Calculated properties

| formula | symmetry | case | functional | result | lab value |
|---|---|---|---|---|---|
| perovskite SrSnO3 | Pnma | - | PBE | lattice constant a 5.819 Å; lattice constant b 8.191 Å; lattice constant c 5.785 Å; density 6.127 g/cm³; mean distance to the nearest neighbour 2.181 Å | a = 4.033 Å (perovskite, on the paper's own axes), density 6.434 g/cm³ (perovskite, from unit-cell volume) |
| rock-salt PbSe | Fm-3m | +2% biaxial strain in the (111) plane | PBE | lattice constant a 6.260 Å; density 7.756 g/cm³; mean distance to the nearest neighbour 3.130 Å; shortest distance from Se to its first shell of neighbours 3.130 Å; longest distance from Se to its first shell of neighbours 3.130 Å; strain normal to the (111) plane -2.025 % | unstrained PbSe (NaCl type, Fm-3m): a = 6.127 Å (300 K); unstrained PbSe (halite, Fm-3m): density 8275 kg/m³, or 8.275 g/cm³ |
| Na2CoNiO4 | P-3m1 | under biaxial strain of +1.6% in the (0001) plane | PBEsol | lattice constant a 2.961 Å; lattice constant c 10.28 Å; density 4.843 g/cm³; mean distance to the nearest neighbour 2.055 Å; shortest distance from O to its first shell of neighbours 1.946 Å; longest distance from O to its first shell of neighbours 1.968 Å | - |
| CoCdO3 | C2/c | - | PBE | lattice constant a 10.06 Å; lattice constant b 9.077 Å; lattice constant c 5.066 Å; density 6.315 g/cm³; mean distance to the nearest neighbour 1.908 Å; β of the conventional cell 93.83 ° | - |